Calculated properties

compound  symmetry  system  method  remark  result
TaRh3  P6_3/mmc  (0001) slab, film thickness 13.3 Å  DFT (r2SCAN)  -  mean nearest-neighbor separation 2.642 angstrom; extent of the slab's atomic coordinates along the surface normal 11.06 angstrom; minimum distance between any two atoms 2.601 angstrom
Au2In2SnBi  R3m  (11-20) surface, 9.3 Å film  HSEsol  -  work function Φ 4.30 eV
Pb2CdSnTe4  R3m  (11-20) slab, film thickness 11.2 Å  hybrid DFT (HSE06)  -  IP 4.99 eV
IrCo6Ni5  Cmmm  neutral Co vacancy (next to 4 Co, 1 Ir and 7 Ni), 36-atom cell, from the pure elements  hybrid DFT (HSE06)  doubtful: it includes the strain energy of another functional's geometry  formation enthalpy 1.20 eV
In6Ga2TeSe7  Cm  sheet, 1 layer  HSE12  doubtful  EA 3.82 eV
FeSeO4  Pmn2_1  -  hybrid DFT (HSE06)  not the ground state  calculated band gap Eg 2.81 eV
BaCaZnIn  F-43m  (110) surface, 13.9 Å film  DFT (r2SCAN)  doubtful  density of states N(E) averaged over approximately EF ± 0.2 eV 0.831 states/eV per atom
hexagonal MgB2  -  Cu_Mg center, with 12.5% copper  PBEsol+D3(BJ)  -  density of states N(E) averaged over approximately EF ± 0.4 eV 0.222 states/eV per atom
ZrIrAs  P31m  neutral As vacancy (next to 6 Ir and 3 Zr), 27-atom cell  DFT (r2SCAN)  -  density of states N(E) averaged over approximately EF ± 0.4 eV 0.423 states/eV per atom
Hf3VCN3  Amm2  Va_V⁰ center, 32 atoms per supercell  PBEsol+DMFT  -  largest lasting magnetic moment of any d shell in the paramagnetic regime 1.696 Bohr magnetons; largest equal-time local magnetic moment of any d shell 2.320 Bohr magnetons
MgTiO3  P-1  (001) slab, film thickness 10.1 Å  SevenNet-l3i5 (machine-learned potential)  -  surface energy γ 0.62 J m-2
Ag3AsO4  P-43n  Pt_Ag center, 1 out of 12  hybrid DFT (HSE06)  -  density of states N(E) averaged over approximately EF ± 0.4 eV 0.050 states/eV per atom
Sc2Rh5B2Si  P4/mbm  Ge_Si center, 1 out of 4  PET-MAD-S 1.6 (machine-learned potential)  -  substitution energy E_sub 0.47 eV
2H Cu3Al martensite  -  Bi substituting for Al, 1 in 8  DFT (r2SCAN)  doubtful: two programs disagree under PBEsol  substitution energy E_sub 2.38 eV
In6P2AsSb3  Pmm2  v_Sb⁰ center (site 3 of 3), 24-atom supercell, referenced to the pure elements  DFT-LDA  doubtful: it includes the strain energy of another functional's geometry  formation enthalpy 2.25 eV
Hf5ZrB3N2  P1  -  MS-B86bl  doubtful: it includes the strain energy of another functional's geometry  E_form -0.94 eV atom⁻¹
V3C  Cmcm  -  DFT (PBEsol)  -  incompressibility 264 GPa
CrGaAl2  I4/mmm  neutral Cr-on-Ga antisite, 32-atom cell  PBEsol+DMFT  -  largest lasting magnetic moment of any d shell in the paramagnetic regime 3.398 Bohr magnetons; largest equal-time local magnetic moment of any d shell 3.652 Bohr magnetons
ScGaAl2O6  P-3m1  (10-10) slab, film thickness 10.9 Å  DFT-LDA  doubtful: it includes the strain energy of another functional's geometry  surface energy γ 1.52 J m-2
CeNbO4  C2/c  Cr_Nb center, 1 out of 4  DFT (PBEsol)  doubtful  largest atomic spin magnetic moment 2.123 Bohr magnetons
Mg4Co  C2/c  (001) slab, film thickness 11.7 Å  DFT-LDA  -  density of states N(E) averaged over approximately EF ± 0.2 eV 0.608 states/eV per atom; near-EF spin polarization -21.48 %; largest atomic spin magnetic moment 0.821 Bohr magnetons
kotulskite (PdTe)  -  (10-10) slab, film thickness 14.4 Å  PET-OMat-S (machine-learned potential)  -  surface energy γ 0.38 J m-2
Mg3SSe2  Cc  (010) slab, film thickness 6.2 Å  DFT (PBEsol)  -  IP 5.94 eV
Mo2WPt6Cu3  Cmmm  -  r2SCAN+rVV10  -  E_form -0.30 eV atom⁻¹
Zr8Bi  I4/mmm  -  SevenNet-l3i5 (machine-learned potential)  without LO-TO splitting  maximum zone-center phonon frequency (no LO-TO splitting) 178 cm⁻¹
Ca2SnTe3  P-3m1  (11-20) surface, 4.5 Å film  GW (G0W0@r2SCAN)  -  calculated band gap Eg 3.94 eV
ZrAuIn  P-62m  (10-10) slab, film thickness 6.2 Å  PET-OMat-S (machine-learned potential)  -  surface energy γ 1.31 J m-2
Y4CS3  I4/mmm  Se_S center (site 1 of 2), 1 out of 12  r2SCAN-L  -  density of states N(E) averaged over approximately EF ± 0.4 eV 0.309 states/eV per atom
W2IrRh  I4/mmm  (100) slab, film thickness 7.7 Å  BLYP  doubtful: it includes the strain energy of another functional's geometry  surface energy γ 2.65 J m-2
NiCuSn6  R-3  -  DFT (PBEsol)  without LO-TO splitting  maximum zone-center phonon frequency (no LO-TO splitting) 235 cm⁻¹
TaAl7  Fm-3m  Al_Ta⁰ center, aluminum-rich, 64 atoms/cell  DFT (r2SCAN)  doubtful  formation enthalpy -0.47 eV
TaIr  -  thin film exposing the (101) face, around 11 Å thick, {210} surface in the parent cubic setting, substitutional Pd on the outermost Ir sites  hybrid DFT (HSE06)  -  calculated band gap Eg 0.00 eV